DFT results

compound & space group & case & functional & remark & result & lab value \\
\hline
Y$_{3}$RuNi$_{2}$ & P4/mmm, tetragonal & - & DFT (PBEsol) & - & theoretical band gap 0.00 eV & - \\
BaSrMgMoO$_{6}$ & F$\bar{4}$3m, cubic & - & HSE06 hybrid DFT & - & theoretical minimum direct band gap 3.503 eV & - \\
Na3Ag2AuF6 & C2/m & - & AM05 & - & E$_{f}$ -1.80 eV per atom & - \\
3R-molybdenum diselenide & R3m, rhombohedral & under uniaxial strain of +0.75% in the [11$\bar{2}$0] direction & B1WC & - & theoretical minimum direct band gap 2.230 eV & unstrained MoSe2 (P63/mmc): smallest direct gap = 1.55 eV (single crystal, 300 K, A exciton transition energy, exciton binding not added, piezoreflectance) \\
4H-zinc sulphide & - & under uniaxial strain of -1% in the [11$\bar{2}$0] direction & DFT (PBEsol) & - & lowest zone-center optical phonon frequency (negative if imaginary) 54.87 cm⁻¹; mean high-frequency relative permittivity 6.063; polarization-averaged long-wavelength refractive index 2.462 & unstrained ZnS (zincblende, F-43m): electronic permittivity = 5, refractive index = 2.4 (300 K) \\
NbAg4 & I4/m & -3% biaxial strain in the (001) plane, other dimensions held & PET-OMAD-S (machine-learned potential) & without LO-TO splitting & ω$_{max}$(Γ) 214 cm⁻¹ & - \\
Li$_{2}$ClI & I$\bar{4}$2d, tetragonal & - & r2SCAN meta-GGA & - & total (electronic + ionic) dielectric constant 5.0 & - \\
Ca$_{2}$HgP$_{2}$ & I4/mmm, tetragonal & - & PET-OMat-S (machine-learned potential) & - & lowest zone-center optical phonon frequency (negative if imaginary) 55.48 cm⁻¹ & - \\